compound  symmetry  system  method  remark  result
benitoite-type BaSi4O9  -  substitutional cobalt impurity at the silicon site (Co_Si) (6-fold site), 1/8 substitution  HSE06  -  calculated widest band gap in the vicinity of the Fermi level 2.645 eV; calculated electronic gap between occupied and empty levels 1.775 eV; net spin magnetic moment per cell 5 μ_B; maximum site-projected spin moment 3.526 μ_B
tetragonal SnAg  I4/m  -  r2SCAN+D3(BJ)  doubtful: it includes the strain energy of another functional's geometry  formation energy per atom 0.11 eV/atom
triclinic Ti5Zr3PN7  P1  near configuration  PBEsol  -  density of electronic states g(E) within roughly 0.4 eV on either side of the Fermi level 0.430 states/eV per atom
NiAgCu2  R-3m  (11-20) surface, 7.9 Å film  PBEsol  -  E_surf 1.59 J m-2
cubic InFe2Nb  Fm-3m  (110)-oriented surface, 4.3 Å thick film  r2SCAN  -  average nearest-neighbour interatomic distance 2.601 Å; height difference between the highest and lowest nuclei in the film 3.220 Å; min. internuclear distance 2.542 Å
tetragonal GaAg8  I4/mmm  -  PBEsol  -  density of electronic states g(E) within roughly 0.4 eV on either side of the Fermi level 0.273 states/eV per atom
tetragonal In2Zr4N  I41/amd  -  r2SCAN+D3(BJ)-ATM+SOC  doubtful: it includes the strain energy of another functional's geometry  formation energy per atom -0.86 eV/atom
NiRuSi  -  (001)-oriented film, thickness: approx. 10 Å, indexing: ordered cell, substitution: Co for outermost Ni  HISS  -  density of electronic states g(E) within roughly 0.2 eV on either side of the Fermi level 0.276 states/eV per atom; spin polarization ratio near the Fermi energy -6.09 %; maximum site-projected spin moment 1.929 μ_B
rhombohedral Cu4Ag3  R3  substitutional lithium impurity at the copper site (Li_Cu) (site 1 of 2), with 25% lithium  HSE12s  -  density of electronic states g(E) within roughly 0.4 eV on either side of the Fermi level 0.230 states/eV per atom
Be4SeTe3  P-4m2  As substituting for Se, 1 in 8  AM05  doubtful: it includes the strain energy of another functional's geometry  substitution energy 1.93 eV
hexagonal yttrium selenide fluoride  P-6m2  substitutional arsenic impurity at the selenium site (As_Se), with 5.56% arsenic  r2SCAN0  doubtful  calculated electronic gap between occupied and empty levels 1.748 eV
4H-carborundum  -  substitutional silver impurity at the silicon site (Ag_Si) (site 1 of 2), with 6.25% silver  MS2  -  maximum site-projected spin moment 0.151 μ_B
La2PdGe2  C2/m  neutral Pd-on-La antisite (8-fold site), 30-atom cell, from the pure elements  PET-MAD-S 1.6 (machine-learned potential)  -  E_form 1.88 eV
monoclinic GaMg5Pt4  C2/m  -  HSE12s+SOC  -  calculated VBM–CBM gap 0.00 eV
tetragonal SnCdCu2Te4  I-42m  substitutional molybdenum impurity at the cadmium site (Mo_Cd), 1/4 substitution  HSE06  doubtful  net spin magnetic moment per cell 2 μ_B
monoclinic MoTi4  P21/m  (100)-oriented surface, 8.9 Å thick film  r2SCAN  -  E_vac − EF 3.81 eV
Mg2La3In4  C2/m  (010) surface, 9.9 Å film  HSE06  -  E_vac − EF 3.43 eV
tetragonal Ir3Si  I4/mcm  substitutional molybdenum impurity at the iridium site (Mo_Ir) (12-fold site), 1/24 substitution  vdW-DF-cx  -  density of electronic states g(E) within roughly 0.4 eV on either side of the Fermi level 0.640 states/eV per atom
Au7AgSn2Sb2  C2/m  neutral Sb vacancy, 24-atom cell  PBEsol  -  density of electronic states g(E) within roughly 0.4 eV on either side of the Fermi level 0.386 states/eV per atom
tetragonal iron trigallide  P42/mnm  substitutional zirconium impurity at the gallium site (Zr_Ga) (2-fold site), 1/24 substitution  r2SCAN  doubtful  net spin magnetic moment per cell 1 μ_B; maximum site-projected spin moment 0.828 μ_B
tetragonal Au2RuO5  I4mm  -  r2SCAN+D3(BJ)  -  V/N 14.4 Å³/atom
trigonal ordered Ga0.5Al0.5P  P3m1  neutral aluminum-on-gallium antisite (Al_Ga) (site 3 of 4), 48-atom simulation cell, with respect to the elemental phases  HSE06  doubtful: it includes the strain energy of another functional's geometry  E_form -0.44 eV
cubic ZnRa2TeO6  Fm-3m  substitutional antimony impurity at the zinc site (Sb_Zn), 1/4 substitution  HSE06  doubtful: it includes the strain energy of another functional's geometry  substitution energy 2.10 eV
monoclinic Ge3Se4  C2/m  -  LDA  -  density of electronic states g(E) within roughly 0.2 eV on either side of the Fermi level 0.343 states/eV per atom